First-principles data

## ordered Hf0.5Zr0.5O2 [Pc], S_O, polar orthorhombic phase, Hf and Zr in alternate (001) planes, charge -1, spin 1/2, on the O site with 1 Hf and 2 Zr at a mean 2.11 Å, about C1 symmetry, nucleus: S with 2 Zr at 2.37 to 2.41 Å, 2 Hf at 2.47 to 3.00 Å and 2 O at 2.62 to 2.72 Å, part of the defect, 2.37 Å from the atom with the most spin
r2SCAN on HSE06 geometries results
³³S NQCC: -7.17 MHz
Voronoi spin population of the atom: 0.011 electrons

## C [Fd-3m], S_C-Vac_C complex, charge -1, spin 1/2, about D3d symmetry, nucleus: S with 6 C at 1.97 Å, part of the defect and with the most spin
r2SCAN on HSE06 geometries results
³³S NQCC: -13.5 MHz
Voronoi spin population of the atom: 0.169 electrons

## Ge, S_Ge-Si_Ge complex, at the measured lattice, charge +1, spin 1/2, about Cs symmetry, nucleus: S with 1 Si at 2.26 Å and 2 Ge at 2.45 Å, part of the defect, 2.97 Å from the atom with the most spin
r2SCAN on HSE06 geometries results
³³S NQCC: 20.1 MHz
Voronoi spin population of the atom: 0.110 electrons